{"compound": "second transition state in the aqueous oxidation of the Si-Sb bond of SiF3-SbH2 (a cluster model of antimony-doped silicon) by HO2⁻", "system": "3 further explicit waters, etchant at 1 mol/L, multistep oxidation; at this point: Sb-O forms, Si-Sb breaks, O-O breaks and H transfer", "method": "ωB97M-V/SMD//B3LYP-D4", "Si-Sb Wiberg bond order (bond to the leaving group)": 0.66, "intrinsic atomic orbital charge on the central Si [e]": 1.77, "intrinsic atomic orbital charge on the leaving Sb [e]": 0.00}